- trigonal Mg$_2$SnS$_3$ in P$\bar{3}$m1, (10$\bar{1}$0) surface, film 13.1 angstroms in thickness: HSE06@PBE electron affinity χ 2.98 eV
- Ga3AlIn2N6 in P31m, (10-10) surface, 9.9 Å film: PBEsol surface energy 1.59 J m⁻²
- rhombohedral BaZrPI in R3m: PBEsol E$_f$ -1.18 eV/atom
- trigonal WMoN$_2$ in P3m1, (11$\bar{2}$0) surface, film 4.4 angstroms in thickness: PBE D(E) averaged from about 0.2 eV below to about 0.2 eV above E$_F$ 0.475 states/eV per atom
- rock-salt MgO, (001) surface, film 6.4 angstroms in thickness: PBE electron affinity χ 1.81 eV [measured: MgO (Fm-3m): electron affinity = 1 eV]
- orthorhombic MgCd$_2$Te$_3$ in Imm2, (010) surface, film 6.9 angstroms in thickness: PBEsol VBM depth below vacuum 5.56 eV
- MoPt2-type VPt$_2$ in Immm, (001) surface, film 16.8 angstroms in thickness: PBEsol D(E) averaged from about 0.2 eV below to about 0.2 eV above E$_F$ 1.002 states/eV per atom
- tetragonal Hg$_2$TeS in P$\bar{4}$m2: LDA volume per atom 29.1 Å^3/atom
- hexagonal MoVSe$_4$ in P$\bar{6}$m2: PBE+D3(BJ) a-axis lattice constant 3.285 angstrom, lattice constant c 12.50 angstrom
- monoclinic Y$_2$Al$_4$InGaN$_8$ in C2/m: PBEsol volume per atom 10.5 Å^3/atom
- trigonal TiSeS in P$\bar{3}$m1: PBE+D3(BJ) a-axis lattice constant 3.411 angstrom, lattice constant c 11.40 angstrom
- monoclinic CdZnMoWO$_8$ in P2: PET-MAD-S 1.6 (machine-learned potential) ω$_{max}$(Γ) of the simulation cell 869.6 1/cm, mixing energy relative to CdZnW$_2$O$_8$ and CdZnMo$_2$O$_8$ in the P2 structure 3.319 meV/atom
- MoP2 in Cmc21, (010) surface, 16.7 Å film: revPBE electron work function 4.71 eV
- cubic NaTh$_3$ in Pm$\bar{3}$m: PET-OMat-S (machine-learned potential) minimum optical phonon frequency ω$_{min}$ at the Γ point (imaginary modes negative) 62.03 1/cm
- Sn2GeSb6S3Te9 in Cm: LDA (remark: doubtful: it includes the strain energy of another functional's geometry) mixing energy relative to GeSb$_2$STe$_3$ and SnSb$_2$STe$_3$ in the R3m structure 0.467 meV/atom
- rhombohedral Ag$_2$ClBr in R$\bar{3}$m: HSE06@PBE calculated bandgap energy 2.05 eV